First-principles data

We ran DFT-r2SCAN on amorphous Co60Ta20Zr20 (remark: a learned potential made the glass) and found that its material density is 10.37 g cm⁻³, its average CN is 12.3, its bond length averaged over all bonds is 2.742 Å and its formation energy per atom is -0.0311 eV per atom.

We ran r2SCAN with HSE06's shift on Sn$_{11.4}$In$_{11}$Al$_{9.8}$Zn$_{7}$O$_{60.9}$ glass (remark: a learned potential made the glass) and found that its refractive index at 633 nm is 1.967.

We ran r2SCAN with HSE06's shift on Nb$_{17.4}$Ta$_{11.1}$O$_{71.4}$ glass (remark: a learned potential made the glass) and found that its calculated Tauc band gap is 4.28 eV.

When ZrN glass (atomic ratio Zr:N = 62:38) is calculated with DFT-r2SCAN (remark: a learned potential made the glass), the material density is 6.462 g cm⁻³ and the formation energy per atom is -1.21 eV per atom.

We ran r2SCAN with HSE06's shift on Ge$_{3}$As$_{3}$Te$_{4}$ glass (remark: a learned potential made the glass) and found that its refractive index at 1550 nm is 4.324.

When Hf$_{20.9}$Ba$_{10.5}$Ta$_{4.7}$O$_{64}$ glass is calculated with DFT-r2SCAN (remark: a learned potential made the glass), the static k value is 16.1.

When GeAsPSe glass (atomic ratio Ge:As:P:Se = 16:9:7:68) is calculated with r2SCAN with HSE06's shift (remark: a learned potential made the glass), the refractive index at 1550 nm is 2.594.

When Si$_{26.2}$Al$_{9.7}$O$_{58.3}$N$_{5.8}$ glass is calculated with r2SCAN+rVV10 (remark: a learned potential made the glass), the material density is 2.401 g cm⁻³, the Young modulus is 85.9 GPa, the mean cation coordination number is 4.02, the bond length averaged over all bonds is 1.673 Å and the formation energy per atom is -2.79 eV per atom.

We ran r2SCAN with HSE06's shift on SiSe glass (atomic ratio Si:Se = 26:74) (remark: a learned potential made the glass; this method failed a lab check: Tauc gap, between like materials) and found that its calculated Tauc band gap is 2.12 eV.

When Y$_{37.2}$Hf$_{2.4}$O$_{60.5}$ glass is calculated with r2SCAN+rVV10 (remark: a learned potential made the glass), the material density is 5.397 g cm⁻³, the Young modulus is 116 GPa, the mean cation coordination number is 6.05, the bond length averaged over all bonds is 2.272 Å and the formation energy per atom is -3.82 eV per atom.

When amorphous Sn69Al31 oxide is calculated with r2SCAN+rVV10 (remark: a learned potential made the glass), the material density is 5.857 g cm⁻³, the Young modulus is 149 GPa, the mean cation coordination number is 5.58, the bond length averaged over all bonds is 2.005 Å and the formation energy per atom is -2.13 eV per atom.

When In$_{27.6}$Sn$_{7.5}$Mg$_{4.3}$O$_{60.6}$ glass is calculated with DFT-r2SCAN (remark: a learned potential made the glass), the static k value is 15.3.

We ran a learned potential on Mg$_{27.2}$Si$_{16}$O$_{52.3}$N$_{4.5}$ glass and found that its mass density ρ$_{m}$ is 2.803 g cm⁻³, its number density of atoms is 83.99 atoms/nm³ and its mean cation coordination number is 4.537.

We ran r2SCAN with HSE06's shift on Ga$_{17.5}$Si$_{11.9}$Zn$_{10.3}$O$_{60.3}$ glass (remark: a learned potential made the glass) and found that its refractive index at 633 nm is 1.719.

We ran DFT-r2SCAN on amorphous Ta76Zn24 oxide (remark: a learned potential made the glass) and found that its static k value is 19.9.

When amorphous Zn80Al15In5 oxide is calculated with DFT-r2SCAN (remark: a learned potential made the glass), the static k value is 11.2.